GeBiSbTe2Se2, two-dimensional crystal | PBE (remark: doubtful: the cell and its end members may not have kept one structure) | alloy formation energy referenced to the corresponding GeBiSbTe4 and GeBiSbSe4 sheets: 17.84 meV/atom